interstitial hydrogen in amorphous indium gallium oxide (In:Ga = 1:1), 180-atom model no. 8 by HSE06 (relaxed in HSE06) + transition-state theory with r2SCAN prefactors (remark: a learned potential made the glass; the activation energy is too high, to judge by measurements) -> log D (base 10, D in cm²/s) for the +1 charge state at 100 °C -20.8